Calculated properties

Within B3LYP-D4/C-PCM, the first intermediate in the aqueous cleavage of the Si-Si bond of Si(OH)3-Si(GeH3)3 (a cluster model of SiGe) by OH⁻ (3 further explicit waters, etchant at 1 mol/L, associative path; at this point: adduct) is found to have a Si–Si distance to the leaving group of 2.376 Å.
the second transition state in the aqueous oxidation of the Si-Si bond of SiF3-SiH3 (a cluster model of silicon) by peracetic acid with HF (3 further explicit waters, etchant at 1 mol/L, its parts already together, multistep oxidation; at this point: Si-O forms, Si-Si breaks and O-O breaks) was studied in B3LYP-D4/C-PCM, where its Si–Si distance to the leaving group equals 2.420 Å and its magnitude of the imaginary vibrational frequency equals 431 cm-1.